Simulation summary

Calculations on Ge2SnS2Te [P3m1, No. 156] with r²SCAN+SOC yield a formation energy of -0.17 eV/atom. With HSE06 hybrid DFT, we obtain for the Ta-V-Pt-Al compound TaVPt2Al2 [P-4m2, No. 115] a maximum zone-centre vibrational frequency of the computational cell of 356.3 cm-1 and an enthalpy of mixing ΔH_mix from the F-43m end members TaPtAl and VPtAl of 16.92 meV per atom. With HSE06 hybrid DFT, we obtain for Mg2HgZn5Se8 (magnesium mercury zinc selenide) [P3m1, No. 156] (+1.5% strain applied along the [11-20] axis) (remark: without LO-TO splitting) a highest Γ-point phonon frequency of 332 cm-1. Calculations on Ba3In2O6 [I4/mmm] with DFT-LDA (remark: doubtful: it includes the strain energy of another functional's geometry) yield a formation energy of -2.52 eV/atom.